{"formula": "NiCo₂Te₆", "sg": "#162", "xc": "DFT-LDA", "Hill-averaged shear modulus GH [GPa]": 29.61, "Hill-averaged Young's modulus [GPa]": 77.50, "second-order elastic constant C11 [GPa]": 143.6, "second-order elastic constant C12 [GPa]": 64.23, "second-order elastic constant C13 [GPa]": 41.27, "second-order elastic constant C33 [GPa]": 73.12}
{"formula": "Y₄SiSeS₂", "sg": "#10", "xc": "PET-OMat-S (machine-learned potential)", "Hill-averaged shear modulus GH [GPa]": 45.90, "Hill-averaged Young's modulus [GPa]": 114.7, "Voigt-Reuss-Hill Poisson ratio ν_VRH": 0.250}
{"formula": "Cd2ZnO3", "sg": "Imm2", "xc": "DFT (PBEsol)", "Hill-averaged shear modulus GH [GPa]": 21.73, "Hill-averaged Young's modulus [GPa]": 61.37, "Voigt-Reuss-Hill Poisson ratio ν_VRH": 0.412}
{"formula": "Zn₂Ca₃Sr₄", "sg": "#12", "xc": "SevenNet-l3i5 (machine-learned potential)", "remark": "doubtful: it relaxed to a cell whose proportions differ from the given one's by over 8%", "Hill-averaged shear modulus GH [GPa]": 6.67, "Hill-averaged Young's modulus [GPa]": 16.80, "Voigt-Reuss-Hill Poisson ratio ν_VRH": 0.260, "polycrystalline longitudinal sound velocity [km/s]": 2.814, "polycrystalline transverse sound velocity [km/s]": 1.603, "Debye temperature (elastic) [K]": 151.7}
{"formula": "Zr₄C₂SbS", "sg": "#187", "xc": "PET-OMat-S (machine-learned potential)", "Hill-averaged shear modulus GH [GPa]": 84.10, "Hill-averaged Young's modulus [GPa]": 210.6, "second-order elastic constant C11 [GPa]": 238.6, "second-order elastic constant C12 [GPa]": 87.51, "second-order elastic constant C13 [GPa]": 94.75, "second-order elastic constant C33 [GPa]": 243.1}
{"formula": "As₇P", "sg": "#1", "xc": "r2SCAN+D3(BJ)", "Hill-averaged shear modulus GH [GPa]": 18.82, "Hill-averaged Young's modulus [GPa]": 47.30, "enthalpy of mixing ΔH_mix with respect to pure Cmce phosphorus and Cmce arsenic [meV per atom]": 13.44, "Voigt-Reuss-Hill Poisson ratio ν_VRH": 0.256}
{"formula": "Ga3AlN3P", "sg": "R3m", "xc": "DFT-LDA", "Hill-averaged shear modulus GH [GPa]": 86.98, "Hill-averaged Young's modulus [GPa]": 219.9, "second-order elastic constant C11 [GPa]": 293.9, "second-order elastic constant C12 [GPa]": 97.51}
{"formula": "Ba₂CN₂Br₂", "sg": "#12", "xc": "r2SCAN meta-GGA", "Hill-averaged shear modulus GH [GPa]": 11.16, "Hill-averaged Young's modulus [GPa]": 30.31, "Voigt-Reuss-Hill Poisson ratio ν_VRH": 0.359, "polycrystalline longitudinal sound velocity [km/s]": 3.471, "polycrystalline transverse sound velocity [km/s]": 1.629, "Debye temperature (elastic) [K]": 182.5}
{"formula": "ScKTe₄", "sg": "#125", "xc": "r2SCAN meta-GGA", "Hill-averaged shear modulus GH [GPa]": 18.39, "Hill-averaged Young's modulus [GPa]": 46.06, "second-order elastic constant C11 [GPa]": 67.91, "second-order elastic constant C12 [GPa]": 47.63, "second-order elastic constant C13 [GPa]": 9.88, "second-order elastic constant C33 [GPa]": 38.40}
{"formula": "SrCrMn2F8", "sg": "Cmmm", "xc": "DFT (PBEsol)", "remark": "not the ground state", "Hill-averaged shear modulus GH [GPa]": 19.92, "Hill-averaged Young's modulus [GPa]": 54.59, "maximum spin magnetic moment on a single atom [μ_B]": 4.328, "Voigt-Reuss-Hill Poisson ratio ν_VRH": 0.370, "polycrystalline longitudinal sound velocity [km/s]": 5.030, "polycrystalline transverse sound velocity [km/s]": 2.281}
{"formula": "In₂CuAsS₂", "sg": "#119", "xc": "DFT (PBEsol)", "Hill-averaged shear modulus GH [GPa]": 25.00, "Hill-averaged Young's modulus [GPa]": 66.72, "second-order elastic constant C11 [GPa]": 113.9, "second-order elastic constant C12 [GPa]": 35.08, "second-order elastic constant C13 [GPa]": 56.16, "second-order elastic constant C33 [GPa]": 83.86}
{"formula": "ordered YNi₄Si₀.₅Ge₀.₅", "sg": "#71", "xc": "PET-OMat-S (machine-learned potential)", "Hill-averaged shear modulus GH [GPa]": 66.50, "Hill-averaged Young's modulus [GPa]": 173.4, "highest Gamma-point phonon wavenumber of the calculated cell [cm^-1]": 382.0, "mixing enthalpy with respect to Cmmm YNi₄Si and Cmmm YNi₄Ge [meV per atom]": -0.239, "Voigt-Reuss-Hill Poisson ratio ν_VRH": 0.303, "polycrystalline longitudinal sound velocity [km/s]": 5.607}
{"formula": "SnMgLi₂Se₂S₂", "sg": "#7", "xc": "SevenNet-0 (machine-learned potential)", "Hill-averaged shear modulus GH [GPa]": 12.64, "Hill-averaged Young's modulus [GPa]": 33.33, "highest Gamma-point phonon wavenumber of the calculated cell [cm^-1]": 321.1, "mixing enthalpy with respect to Pc Li₂MgSnS₄ and Pc Li₂MgSnSe₄ [meV per atom]": -1.457, "Voigt-Reuss-Hill Poisson ratio ν_VRH": 0.319, "polycrystalline longitudinal sound velocity [km/s]": 3.854}
{"formula": "SnHfGe₂O₈", "sg": "#65", "xc": "SevenNet-0 (machine-learned potential)", "Hill-averaged shear modulus GH [GPa]": 104.3, "Hill-averaged Young's modulus [GPa]": 266.4, "Voigt-Reuss-Hill Poisson ratio ν_VRH": 0.277, "polycrystalline longitudinal sound velocity [km/s]": 6.919, "polycrystalline transverse sound velocity [km/s]": 3.840, "Debye temperature (elastic) [K]": 569.8}
{"formula": "WZrSi", "sg": "#62", "xc": "PET-MAD-S 1.6 (machine-learned potential)", "Hill-averaged shear modulus GH [GPa]": 115.9, "Hill-averaged Young's modulus [GPa]": 286.3, "Voigt-Reuss-Hill Poisson ratio ν_VRH": 0.235, "polycrystalline longitudinal sound velocity [km/s]": 5.796, "polycrystalline transverse sound velocity [km/s]": 3.412, "Debye temperature (elastic) [K]": 439.1}
{"formula": "Li2CdSiTe2Se2", "sg": "C2", "xc": "PET-OMAD-S (machine-learned potential)", "Hill-averaged shear modulus GH [GPa]": 9.88, "Hill-averaged Young's modulus [GPa]": 26.57, "highest Gamma-point phonon wavenumber of the calculated cell [cm^-1]": 416.1, "mixing enthalpy with respect to I-42m Li₂CdSiSe₄ and I-42m Li₂CdSiTe₄ [meV per atom]": 2.340, "Voigt-Reuss-Hill Poisson ratio ν_VRH": 0.345, "polycrystalline longitudinal sound velocity [km/s]": 3.051}
{"formula": "Ga₂AlPAs₂", "sg": "#12", "xc": "SevenNet-l3i5 (machine-learned potential)", "Hill-averaged shear modulus GH [GPa]": 26.79, "Hill-averaged Young's modulus [GPa]": 71.72, "mixing enthalpy with respect to Immm Al₃PAs₂ and Immm Ga₃PAs₂ [meV per atom]": -7.373, "Voigt-Reuss-Hill Poisson ratio ν_VRH": 0.339, "polycrystalline longitudinal sound velocity [km/s]": 4.588, "polycrystalline transverse sound velocity [km/s]": 2.267}
{"formula": "Sc₃GeTe₂", "sg": "#15", "xc": "PET-OMat-S (machine-learned potential)", "Hill-averaged shear modulus GH [GPa]": 36.89, "Hill-averaged Young's modulus [GPa]": 93.03, "Voigt-Reuss-Hill Poisson ratio ν_VRH": 0.261, "polycrystalline longitudinal sound velocity [km/s]": 4.642, "polycrystalline transverse sound velocity [km/s]": 2.640, "Debye temperature (elastic) [K]": 302.1}
{"formula": "Fe6NiPtN2", "sg": "Fm-3m", "xc": "PET-OMat-S (machine-learned potential)", "Hill-averaged shear modulus GH [GPa]": 55.11, "Hill-averaged Young's modulus [GPa]": 148.2, "highest Gamma-point phonon wavenumber of the calculated cell [cm^-1]": 579.4, "mixing enthalpy with respect to Pm-3m Fe₃PtN and Pm-3m Fe₃NiN [meV per atom]": 3.636, "Voigt-Reuss-Hill Poisson ratio ν_VRH": 0.344, "polycrystalline longitudinal sound velocity [km/s]": 5.030}
{"formula": "MoNb₂HfC₄", "sg": "#12", "xc": "MACE-MPA-0 (machine-learned potential)", "Hill-averaged shear modulus GH [GPa]": 181.3, "Hill-averaged Young's modulus [GPa]": 458.9, "Voigt-Reuss-Hill Poisson ratio ν_VRH": 0.265, "polycrystalline longitudinal sound velocity [km/s]": 7.843, "polycrystalline transverse sound velocity [km/s]": 4.433, "Debye temperature (elastic) [K]": 651.5}
{"formula": "ordered ZrSe₀.₇₅S₀.₂₅", "sg": "#5", "xc": "SevenNet-0+D3(BJ) (machine-learned potential)", "Hill-averaged shear modulus GH [GPa]": 39.94, "Hill-averaged Young's modulus [GPa]": 108.2, "highest Gamma-point phonon wavenumber of the calculated cell [cm^-1]": 285.0, "mixing enthalpy with respect to I41md ZrS and I41md ZrSe [meV per atom]": 3.833, "Voigt-Reuss-Hill Poisson ratio ν_VRH": 0.354, "polycrystalline longitudinal sound velocity [km/s]": 5.083}
{"formula": "InBiNa₂Se₄", "sg": "#10", "xc": "PET-OMat-S (machine-learned potential)", "Hill-averaged shear modulus GH [GPa]": 20.38, "Hill-averaged Young's modulus [GPa]": 51.19, "Voigt-Reuss-Hill Poisson ratio ν_VRH": 0.256}
{"formula": "Sn₈Au₄PdNi", "sg": "#12", "xc": "MACE-MPA-0 (machine-learned potential)", "Hill-averaged shear modulus GH [GPa]": 16.12, "Hill-averaged Young's modulus [GPa]": 45.06, "highest Gamma-point phonon wavenumber of the calculated cell [cm^-1]": 195.0, "mixing enthalpy with respect to R-3m PdAu₂Sn₄ and R-3m NiAu₂Sn₄ [meV per atom]": 1.314, "Voigt-Reuss-Hill Poisson ratio ν_VRH": 0.397, "polycrystalline longitudinal sound velocity [km/s]": 3.125}
{"formula": "ordered Mg₀.₂Cd₀.₆Hg₀.₂Se₀.₂Te₀.₈", "sg": "#8", "xc": "DFT (PBEsol)", "Hill-averaged shear modulus GH [GPa]": 13.59, "Hill-averaged Young's modulus [GPa]": 36.77, "highest Gamma-point phonon wavenumber of the calculated cell [cm^-1]": 253.6, "mixing enthalpy with respect to Imm2 Cd₄HgSeTe₄ and Imm2 Mg₄HgSeTe₄ [meV per atom]": 5.882, "Voigt-Reuss-Hill Poisson ratio ν_VRH": 0.353, "polycrystalline longitudinal sound velocity [km/s]": 3.204}
{"formula": "Ag₃Au₄", "sg": "#71", "xc": "PET-OMAD-S (machine-learned potential)", "Hill-averaged shear modulus GH [GPa]": 34.37, "Hill-averaged Young's modulus [GPa]": 95.14, "Voigt-Reuss-Hill Poisson ratio ν_VRH": 0.384, "polycrystalline longitudinal sound velocity [km/s]": 3.410, "polycrystalline transverse sound velocity [km/s]": 1.480, "Debye temperature (elastic) [K]": 194.3}
{"formula": "Th₂S₂SeH₂", "sg": "#166", "xc": "PET-OMat-S+D3(BJ) (machine-learned potential)", "Hill-averaged shear modulus GH [GPa]": 30.37, "Hill-averaged Young's modulus [GPa]": 76.34, "second-order elastic constant C11 [GPa]": 161.9, "second-order elastic constant C12 [GPa]": 49.35, "second-order elastic constant C13 [GPa]": 19.51, "second-order elastic constant C33 [GPa]": 52.16}
{"formula": "FeKS₃", "sg": "#166", "xc": "DFT (PBEsol)", "Hill-averaged shear modulus GH [GPa]": 14.19, "Hill-averaged Young's modulus [GPa]": 37.36, "second-order elastic constant C11 [GPa]": 93.50, "second-order elastic constant C12 [GPa]": 51.87, "second-order elastic constant C13 [GPa]": 16.21, "second-order elastic constant C33 [GPa]": 26.99}
{"formula": "SnZn₂Se₄", "sg": "#111", "xc": "PET-MAD-S 1.6 (machine-learned potential)", "Hill-averaged shear modulus GH [GPa]": 24.58, "Hill-averaged Young's modulus [GPa]": 61.69, "second-order elastic constant C11 [GPa]": 61.31, "second-order elastic constant C12 [GPa]": 27.48, "second-order elastic constant C13 [GPa]": 34.27, "second-order elastic constant C33 [GPa]": 63.96}
{"formula": "Ag₂BaGe₂", "sg": "#69", "xc": "PET-MAD-S 1.6 (machine-learned potential)", "Hill-averaged shear modulus GH [GPa]": 33.79, "Hill-averaged Young's modulus [GPa]": 86.09, "Voigt-Reuss-Hill Poisson ratio ν_VRH": 0.274, "polycrystalline longitudinal sound velocity [km/s]": 3.870, "polycrystalline transverse sound velocity [km/s]": 2.159, "Debye temperature (elastic) [K]": 252.3}
{"formula": "Au2Cu2Sn3Bi", "sg": "P3m1", "xc": "PET-MAD-S 1.6 (machine-learned potential)", "Hill-averaged shear modulus GH [GPa]": 26.92, "Hill-averaged Young's modulus [GPa]": 72.87, "second-order elastic constant C11 [GPa]": 116.0, "second-order elastic constant C12 [GPa]": 71.75, "second-order elastic constant C13 [GPa]": 57.04, "second-order elastic constant C33 [GPa]": 141.7}
{"formula": "LaPbSbO6", "sg": "P312", "xc": "SevenNet-l3i5 (machine-learned potential)", "Hill-averaged shear modulus GH [GPa]": 44.61, "Hill-averaged Young's modulus [GPa]": 118.9, "second-order elastic constant C11 [GPa]": 207.9, "second-order elastic constant C12 [GPa]": 115.5, "second-order elastic constant C13 [GPa]": 82.98, "second-order elastic constant C33 [GPa]": 131.9}
{"formula": "ordered ZnSn₀.₅Si₀.₂₅Ge₀.₂₅N₂", "sg": "#6", "xc": "PET-OMAD-S (machine-learned potential)", "Hill-averaged shear modulus GH [GPa]": 78.90, "Hill-averaged Young's modulus [GPa]": 203.8, "highest Gamma-point phonon wavenumber of the calculated cell [cm^-1]": 790.3, "Voigt-Reuss-Hill Poisson ratio ν_VRH": 0.292, "polycrystalline longitudinal sound velocity [km/s]": 6.604, "polycrystalline transverse sound velocity [km/s]": 3.581}